Computed values

With LDA, we obtain for a 2D sheet of Sb4SSe2Te3 (Cm) (3-layer stack) a computed minimum direct energy gap of 0.209 eV.